Computed values

At the HSE06 hybrid DFT level, C on Si's site next to O on N's site in beta-Si3N4 (space group P63/m) (charge 0, spin 1/2, on the N site with 3 Si at a mean 1.73 Å, about Cs symmetry, nucleus: N with 1 C at 1.44 Å and 2 Si at 1.77 Å, 1.44 Å from the atom with the most spin) shows a ¹⁴N A-tensor eigenvalue of smallest magnitude of 4.54 MHz, a ¹⁴N HFC principal value Aii (second largest in magnitude) of -6.97 MHz, a ¹⁴N HFC tensor principal value of greatest magnitude of -7.29 MHz and a part of the ¹⁴N hyperfine constant a_iso due to core-electron spin polarization of -2.69 MHz.